At the r2SCAN level, heavily Ti-doped 4H-SiC (P6_3mc) with 2.78% substitution on the C sublattice (1.3×10²¹ cm⁻³) (neutral impurity under periodic boundary conditions, cubic-like (k) site surrounded by 4 Si, site-symmetry group m (Cs), cell held at the undoped r2SCAN lattice, without spin-orbit coupling) (remark: not checked against measurements) shows a calculated mean energy of the third-lowest impurity band in the gap (above the valence band edge) of 1.86 eV, a calculated bottom of the third-lowest impurity band in the gap (above the valence band edge) of 1.66 eV, a calculated top of the third-lowest impurity band in the gap (above the valence band edge) of 1.97 eV, a filling of the third-lowest impurity band in the gap of 100 %, a share on Ti of the third-lowest impurity band in the gap of 48 % and a share on Ti's neighbors of the third-lowest impurity band in the gap of 23 %. According to LAK on r2SCAN geometries, titanium-doped 4H-SiC (P6_3mc) with [Ti_C] = 7.6×10²⁰ cm⁻³ (1.56% of that sublattice) (neutral impurity under periodic boundary conditions, cubic-like (k) site surrounded by 4 Si, site-symmetry group m (Cs), cell held at the undoped r2SCAN lattice, without spin-orbit coupling) (remark: not checked against measurements) has a calculated mean energy of the third-lowest impurity band in the gap (above the valence band edge) of 3.07 eV, a calculated bottom of the third-lowest impurity band in the gap (above the valence band edge) of 2.98 eV, a calculated top of the third-lowest impurity band in the gap (above the valence band edge) of 3.12 eV, a filling of the third-lowest impurity band in the gap of 0.0 %, a share on Ti of the third-lowest impurity band in the gap of 51 % and a share on Ti's neighbors of the third-lowest impurity band in the gap of 8 %.